DFT results

Calculations on Pb$_2$SnAs$_2$ (space group R$\bar{3}$m) with vdW-DF3-opt2 yield an average volume per atom of 27.9 Å³/atom.

Calculations on Lu4Ga2O9 (space group P21/c) with DFT-HSE06 yield a calculated band gap of 4.99 eV.